Cu GB diffusion in fcc Al (along the Σ7 (321)[1̄11] symmetric tilt GB) / r2SCAN (remark: this method missed its lab check) / activation energy for migration of the Cu–vacancy pair on Al sites along [1̄11] 0.86 eV / activation energy for migration of the Cu–vacancy pair on Al sites along [14̄5] 0.91 eV / Cu interstitial(cy) migration barrier along [1̄11] 0.98 eV / Cu interstitial(cy) migration barrier along [14̄5] 0.98 eV